Simulation summary

## bare Mo(110), Ga atom (bonded to 3 C, and to 3 Mo of the surface) of intact adsorbed GaMe3, coverage 0.89 per nm²
RPBE ΔSCF on r2SCAN+rVV10 geometries results
remark: its lab check passed, but had no case like this; its calibration, in a metal, may not carry over; at best metastable, as a reacted form is lower
core-level Ga 2p3/2 binding energy (from the Fermi level, calibrated to one measured line): 1116.13 eV

## amorphous Ga-Zn oxide (Ga:Zn = 1:2), Ga atom (bonded to 4 O at 1.80 to 1.87 Å) (the highest in coupling of 3 such), defect-free, quenched sample 2
r2SCAN with semicore states results
remark: such values missed their lab check; a learned potential made the glass; the sign means little, as η is near 1
quadrupole coupling C_Q of ⁷¹Ga: 19.3 MHz

## third transition state in the aqueous cleavage of the Ga-O bond of Ga(OH)2(H2O)-OGa(OH)2(H2O) (a cluster model of Ga2O3) by NH2OH (by its O), 3 further explicit waters, etchant at 1 mol/L, a path on which the metal first binds the new group; at this point: Ga-O breaks
B3LYP-D4/C-PCM results
Ga-O distance (bond to the leaving group): 2.754 Å
magnitude of the imaginary frequency: 102 cm-1

## Rh (Fm3̄m, #225), calcium on a rhodium site at a coherent twin boundary (CTB) on (111)
RPBE on r2SCAN geometries results
remark: not checked against measurements
segregation energy (on the site nearest the fault plane, negative if bound): -0.076 eV
segregation energy (on the lowest site near the fault, negative if bound): -0.095 eV

## one added water molecule (whole or as two hydroxyls) in amorphous Ga-Zn oxide (Ga:Zn = 1:1), at a site beside a void where it rests at charge 0 as two hydroxyls, with O bonded to Ga at 1.85 Å, Zn at 1.99 Å, Zn at 2.49 Å, and O bonded to Ga at 1.98 Å, Zn at 2.01 Å, Zn at 2.09 Å, Fermi level at the conduction band minimum, against water vapour
HSE06 hybrid DFT results
remark: a learned potential made the glass; not checked against measurements, and a related check on crystals missed; without dispersion; one site in one model; includes a lasting rearrangement of the glass
formation energy (charge 0): -0.77 eV

## gaseous ZrHF, name: fluorohydridozirconium
binary-encounter-Bethe (BEB) theory on Hartree-Fock orbitals with an ωB97M-V threshold results
remark: not checked against measurements; Hartree-Fock's electronic state may differ from DFT's
peak total electron-impact ionization cross section: 6.48 Å²
electron energy at the peak of the ionization cross section: 68 eV

## isolated TiO₂(112) slab of 6 cation layers cleaved from bulk anatase (I41/amd), in-plane lattice constants optimized, areas taken before relaxation, unpassivated
r2SCAN+rVV10 results
remark: not checked against measurements
spacing between cation layers 1 and 2 (counted from the surface, mean of both faces): 2.257 Å
spacing between cation layers 2 and 3 (counted from the surface, mean of both faces): 2.303 Å
spacing between cation layers 3 and 4 (counted from the surface, mean of both faces): 2.298 Å

## •Ga≡N3 defect near the Al₂SiO₅/GaN(0001) interface, Al₂SiO₅/GaN interface 1, gallium-polar (0001) orientation of the GaN, 0.8 Å into the GaN
HSE06 hybrid DFT results
remark: one site in one model
net spin moment (charge state -1): 0.00 μB
length of the Ga atom's shortest bond, to N (charge state -1): 2.125 Å
intrinsic atomic orbital (IAO) charge of the Ga atom (charge state -1): 0.30 e

## hydroxylated alpha-phase Al₂O₃ (0001) with 15.3 × 10¹⁴ bridging OH groups per cm², surface O atom (bonded to H and 2 Al, and to Ga of the adsorbate; donating an H bond to O; 0.2 Å above the adsorbate-free surface's top heavy atom) beside the adsorbed product of the step O-H* + GaEt3 → O-GaEt2* + C2H6, adsorbate coverage of 0.73 per nm²
r2SCAN on r2SCAN+rVV10 geometries results
remark: the product may have lower forms
Bader charge of O (ground state): -1.47 e
Bader charge of O (with the core hole, counting its charge): -0.92 e

## SiH3(NMe2) adsorbed on bare CoSi2(111), ending in a Si-Co-Si trilayer, coverage 0.91 per nm², intact
rev-vdW-DF2 results
remark: at best metastable, as a reacted form is lower in r2SCAN+rVV10
shortest bond from adsorbate N to surface Si: 2.05 Å

## Lu₅Pt₃ (P6₃/mcm, #193), structure optimized with r2SCAN
LAK + Boltzmann transport with a constant mean free path results
remark: not checked against measurements
transverse orbital magnetoresistance Δρ/ρ (averaged over three axes, with field times mean free path at 100 T nm): 2.6 %
transverse orbital magnetoresistance Δρ/ρ (averaged over three axes, with field times mean free path at 1000 T nm): 68 %
longitudinal orbital magnetoresistance Δρ/ρ (averaged over three axes, with field times mean free path at 100 T nm): 1.2 %
longitudinal orbital magnetoresistance Δρ/ρ (averaged over three axes, with field times mean free path at 1000 T nm): 28 %

## a bilayer of WSSe (S-W-Se from the bottom) on WSSe (Se-W-S from the bottom) in AbA BcB stacking, sites lettered from the bottom, anions in capitals, in an applied vertical field D/ε0, positive upward, atoms held fixed
DFT-LDA results
remark: not checked against measurements
out-of-plane electronic polarizability per area over ε0 (slope of the potential step against the field): 10.80 Å

## clean Ru(0001), C atom (in C13H17HfO; bonded to H, 2 C and Hf; one of 6 alike) of reacted Hf(MeCp)2Me(OMe) (split into C13H17HfO (on Ru) and CH3 (on Ru)), adsorbate coverage of 0.63 per nm²
r2SCAN ΔSCF on r2SCAN+rVV10 geometries results
remark: not checked against measurements; other products may be lower
initial-state part of the C 1s shift (relative to C bonded to H, 2 C and Hf in gaseous Hf(MeCp)2Me(OMe), 1.41, 1.42 and 2.49 Å from its heavy neighbours, after adding the adsorbate-free surface's work function): 1.70 eV

## one Pt atom filling a single Ni vacancy 4.3 Å beneath the Al-terminated (100) facet of NiAl
rev-vdW-DF2 results
height of Pt above the clean surface's top atoms: -4.26 Å
displacement of Pt from the lattice site: 0.05 Å
distance from Pt to the nearest Al: 2.57 Å
distance from Pt to the nearest Ni: 2.88 Å
Bader charge of Pt: -2.74 e
largest displacement of a host atom: 0.14 Å

## surface step H₂O* + Cl* → HCl* + OH* on the Al/Rh-terminated (110) face of RhAl
harmonic transition-state theory on optB88-vdW//rev-vdW-DF2 results
remark: the same calculation in rev-vdW-DF2 missed its lab check on barriers
log10 of the forward rate constant in s⁻¹ (200 °C, per site at unit coverages): 4.4
log10 of the forward rate constant in s⁻¹ (300 °C, per site at unit coverages): 6.1
log10 of the forward rate constant in s⁻¹ (400 °C, per site at unit coverages): 7.2
log10 of the backward rate constant in s⁻¹ (300 °C, per site at unit coverages): 11.4

## Si, pair made of C on a lattice site and a H interstitial (C(Si)–Hᵢ), charge 0, spin 1/2, about C3v symmetry, nucleus: Si with 4 Si at 2.35 to 2.37 Å, 3.86 Å from the atom with the most spin, mean of 6 alike
HSE06 hybrid DFT results
remark: the isotropic part lacks core polarization
principal ²⁹Si hyperfine value (smallest in size): -6.78 MHz
principal ²⁹Si hyperfine value (middle in size): -7.09 MHz
principal ²⁹Si hyperfine value (largest in size): -8.73 MHz

## wurtzite GaN alloyed with Ca and Hf at 4.17% and 4.17% of the cation sites, respectively, relaxed lattice parameters and positions (zero stress), one Ga₄₄Ca₂Hf₂N₄₈ SQS, no configurational averaging
r2SCAN+rVV10 results
remark: not checked against measurements
lattice constant a: 3.218 Å
lattice constant c: 5.204 Å

## the reaction CH3CH2OH* + Cl* → CH3CH2O* + HCl* on Ni(111)
harmonic transition-state theory on r2SCAN+rVV10//rev-vdW-DF2 results
remark: the same calculation in rev-vdW-DF2 missed its lab check on barriers
log10 of the forward rate constant in s⁻¹ (200 °C, per site at unit coverages): -0.9
log10 of the forward rate constant in s⁻¹ (300 °C, per site at unit coverages): 1.5
log10 of the forward rate constant in s⁻¹ (400 °C, per site at unit coverages): 3.2
log10 of the backward rate constant in s⁻¹ (300 °C, per site at unit coverages): 8.9

## a Si dangling bond (backed by three Si) near the interface of HfO2/SiO2 on Si(001), 0.4 Å into the Si from interface 1, the upper (001) face of Si against SiO2, total charge +1, reaction: Si-H + H on an anion → bare Si + H2
r2SCAN + transition-state theory with a kT/h prefactor results
remark: one path at one site in one model; the reactants have a lower arrangement; the same calculation in HSE06 missed its lab check
log10 of the zero-point-corrected forward rate per second (at 125 °C): 2.4
log10 of the zero-point-corrected forward rate per second (at 400 °C): 6.9

## [Te(C₃H₂O₄)(OH)₅]⁻ in aqueous solution, octahedral, singlet, ligand bound by 1 carboxyl O; ligand, in any protonation state: malonate
ωB97M-V/SMD//B3LYP-D4 with no outer waters results
Wiberg bond order from Te to the ligand's carboxyl O: 0.43
lowest Wiberg bond order from Te to hydroxide: 0.61
highest Wiberg bond order from Te to hydroxide: 0.68

## MoF6 adsorbed on W(110), with half a layer of O in threefold hollows (2×1), coverage 0.88 per nm², intact
rev-vdW-DF2 results
remark: not checked against measurements; at best metastable, as a reacted form is lower in r2SCAN+rVV10
adsorption energy (negative if bound): -1.23 eV

## diffusion of the Co self-interstitial along the coincidence interface of CoAl(110) with Si-terminated 3C-SiC(111), near-coincidence 8:11 cell, rotated through 12.4°, SiC layer under 3.1% and -3.3% in-plane strain
RPBE results
remark: the same calculation in r2SCAN missed its lab check; an idealized interface; the host has moments that may be an artifact; not relaxed in its magnetic state; the interface was relaxed in a higher electronic state
migration barrier (along [001]): 1.97 eV
migration barrier (along [1-10]): 1.86 eV
migration barrier in the easiest direction minus the bulk's: 1.43 eV
migration barrier in the easiest direction minus the bulk's, plus the segregation energy: -2.95 eV

## the aqueous cleavage of the Ge-Ge bond of Ge(GeH3)(OH)2-GeH3 (a cluster model of germanium) by F⁻ with NH4⁺, 3 further explicit waters, etchant at 1 mol/L, its parts already together, associative path
ωB97M-V/C-PCM//B3LYP-D4 results
remark: this method missed its lab check; ωB97M-V's barriers for Ge and SiGe are far above those from measured etch rates
Gibbs energy barrier at 25 °C (largest rise from the reactants or any minimum reached first): 112.5 kJ/mol
log10 of the Eyring rate per bond in s⁻¹ (25 °C, 1 mol/L of preassociated etchant): -6.9

## amorphous In-Ga-Zn oxide (In:Ga:Zn = 3:1:2), Zn atom (bonded to 3 O; to 4 O without the defect; 1.93 Å from the defect) at an O vacancy (charge 0; the missing O was bonded to 1 In, 1 Ga and 2 Zn; nearest metals Ga at 1.7 Å, Zn at 1.8 Å, Zn at 1.9 Å, In at 2.6 Å and Ga at 3.3 Å)
r2SCAN meta-GGA results
remark: such values missed their lab check; a learned potential made the glass
quadrupole coupling C_Q of ⁶⁷Zn: -18.1 MHz
field-gradient asymmetry η: 0.77